First-principles data

Crystal  System  Method  Remark  Formation energy for q = +3 [eV]  Formation energy for q = +2 [eV]  Formation energy for q = +1 [eV]
amorphous O60Zn20Sn20  Cu at an interstitial site (Cu_{i}), Δμ_Cu = 0 (fcc Cu), εF = ε_VBM, site-averaged  r2SCAN meta-GGA  the same calculation in HSE06 failed its lab check; a learned potential made the glass  -1.70  -1.77  -0.61